Calculated properties

compound	system	theory	remark	result
vacuum-separated HfO$_2$ (110) slab containing 3 cation planes and constructed from the non-centrosymmetric orthorhombic structure (space group Pca2_1)	polar c axis, bare surfaces	HSE06 on r2SCAN+rVV10 geometries	this method missed its lab check; it may have no barrier to the lower form; only metastable; the k-mesh can miss a band edge	ionisation energy (from the bulk band edge, mean of both faces) 6.62 eV
isolated TiO$_2$(100) slab of 8 cation layers cleaved from bulk anatase (I41/amd)	2×1 supercell, 10 H$_2$O adsorbed on each surface per 72 Å² cell	one-shot HSE06 on r2SCAN+rVV10 orbitals and geometries	not checked against measurements; some molecules are loosely bound and turn easily; sensitive to the arrangement of H; the k-mesh can miss a band edge	ionisation energy (mean of both faces) 7.10 eV
6-cation-layer free-standing (10-10) slab of hexagonal wurtzite GaN (P63mc)	2×1 supercell, 2 HF adsorbed on each surface per 33 Å² cell	r2SCAN+rVV10	the same calculation in HSE06 missed its lab check; sensitive to the arrangement of H; the k-mesh can miss a band edge	ionisation energy (from the bulk band edge, mean of both faces) 7.97 eV
vacuum-separated ZrO$_2$ (010) slab containing 6 cation layers and constructed from the monoclinic structure (space group P21/c)	27 Å² surface cell, 2 NH$_3$ added to each of the top and bottom faces	r2SCAN+rVV10	not checked against measurements; sensitive to the arrangement of H; the k-mesh can miss a band edge	ionisation energy (mean of both faces) 4.59 eV; electron affinity (mean of both faces) 0.65 eV; theoretical band gap (counting any surface states) 3.95 eV
vacuum-separated Hf$_{0.5}$Zr$_{0.5}$O$_2$ (110) slab containing 8 cation layers and constructed from the monoclinic structure (space group P21/c)	alternating planes of hafnium and zirconium, subjected to a biaxial strain of -1.5%, pristine surfaces	HSE06 on r2SCAN+rVV10 geometries	this method missed its lab check; the k-mesh can miss a band edge	ionisation energy (from the bulk band edge, face with the higher vacuum level) 6.93 eV; ionisation energy (from the bulk band edge, face with the lower vacuum level) 6.90 eV
8-cation-layer free-standing (11-20) slab of hexagonal wurtzite ZnO (P63mc)	unpassivated	r2SCAN+rVV10	not checked against measurements; the k-mesh can miss a band edge	ionisation energy (mean of both faces) 6.26 eV; electron affinity (mean of both faces) 4.74 eV; theoretical band gap (counting any surface states) 1.53 eV
unsupported (100) nanosheet of 8 cation layers taken from cubic rock-salt MgO (Fm-3m)	2×2 cell, with 1 × (3 O replaced by 2 N) on each face per 35 Å² cell	r2SCAN+rVV10	not checked against measurements; the k-mesh can miss a band edge	ionisation energy (mean of both faces) 5.16 eV; electron affinity (mean of both faces) 3.96 eV; theoretical band gap (counting any surface states) 1.20 eV